Formula	Space group	Functional	Result
RbCs2OCl	#127	MACE-MPA-0+D3(BJ) (machine-learned potential)	bulk modulus 19 GPa
CaMg6Sc	#187	PET-OMat-S (machine-learned potential)	bulk modulus 34 GPa
Nb3Pd	#223	DFT (LDA)	formation energy -0.17 eV per atom
Ta2V2Si4Sb3P	#107	DFT-PBEsol	longitudinal speed of sound in a polycrystal 5.961 km/s; transverse speed of sound in a polycrystal 3.584 km/s; elastic Debye temperature 465.9 K